According to hybrid DFT (HSE06), the Pt_{Ga} defect in zinc-blende GaP (charge +1, spin 1, about Cs symmetry, nucleus: P with 4 Ga at 2.35 to 2.36 Å, 5.96 Å from the atom with the most spin, mean of 2 alike) (remark: the ground state is unsure; the isotropic part lacks core polarization) has a weakest principal phosphorus-31 hyperfine coupling of 9.23 MHz, an intermediate-magnitude principal value of the ³¹P hyperfine tensor of 9.69 MHz and a strongest principal phosphorus-31 hyperfine coupling of 31.6 MHz.